Simulation summary

1. underdense amorphous InGaZnO₄ of density 4.75 g/cm³, Ga atom (bonded to 4 O; 2.78 Å from the defect) at an O vacancy holding two H (charge +2; as one H on metal and a hydroxyl; the missing O was bonded to 1 Ga and 2 Zn; nearest metals Ga at 1.8 Å, Zn at 2.5 Å, Zn at 2.8 Å, In at 3.1 Å and Ga at 3.7 Å): r2SCAN (remark: not checked against measurements; a learned potential made the glass; without the cell's charged background, about 0.2 eV higher per unit of positive charge; with the core hole its sign may differ) initial-state contribution to the Ga 1s binding energy shift from the average over Ga atoms in the defect-free film 0.00 eV, initial-state gallium 1s core-electron binding energy minus that of the same atom without the defect 0.22 eV
2. amorphous Ga-Zn-O with Ga:Zn = 1:1, Ga atom (with a share of the trapped electrons; neighbours O at 1.82, 1.89 and 1.90 Å; nearest metal Zn at 2.41 Å; 2.09 Å from the defect) at an O vacancy holding one H (charge -1; as H on metal; the missing O was bonded to 2 Ga and 2 Zn; nearest metals Zn at 1.9 Å, Ga at 2.1 Å, Ga at 2.1 Å, Zn at 2.2 Å and Zn at 3.2 Å): r2SCAN (remark: not checked against measurements; a learned potential made the glass; metals trap two of the electrons, and in HSE06 such forms are almost never as stable as charge +1; without the cell's charged background, about 0.2 eV higher per unit of positive charge; with the core hole its sign may differ) initial-state contribution to the Ga 1s binding energy shift from the average over Ga atoms in the defect-free film -0.73 eV, initial-state gallium 1s core-electron binding energy minus that of the same atom without the defect -0.77 eV
3. amorphous In-Ga oxide (In:Ga = 1:1), Ga atom (bonded to 4 O; 2.37 Å from the defect) at interstitial H (charge +1; as a hydroxyl; nearest metals Ga at 2.4 Å, In at 2.7 Å, Ga at 2.8 Å, In at 2.9 Å and In at 3.1 Å): r2SCAN (remark: not checked against measurements; a learned potential made the glass; includes a lasting rearrangement of the glass; without the cell's charged background, about 0.2 eV higher per unit of positive charge; with the core hole its sign may differ) initial-state contribution to the Ga 1s binding energy shift from the average over Ga atoms in the defect-free film 0.23 eV, initial-state gallium 1s core-electron binding energy minus that of the same atom without the defect 0.12 eV
4. amorphous 3:1:2 indium-gallium-zinc oxide, Ga atom (bonded to 4 O; to 5 O without the defect; 2.25 Å from the defect) at an O vacancy holding two H (charge +2; as one H on metal and a hydroxyl; the missing O was bonded to 2 In, 1 Ga and 1 Zn; nearest metals In at 2.0 Å, In at 2.2 Å, Ga at 2.2 Å, Zn at 2.9 Å and Ga at 3.4 Å): r2SCAN (remark: not checked against measurements; a learned potential made the glass; without the cell's charged background, about 0.2 eV higher per unit of positive charge; with the core hole its sign may differ) initial-state contribution to the Ga 1s binding energy shift from the average over Ga atoms in the defect-free film 0.36 eV, initial-state gallium 1s core-electron binding energy minus that of the same atom without the defect 0.24 eV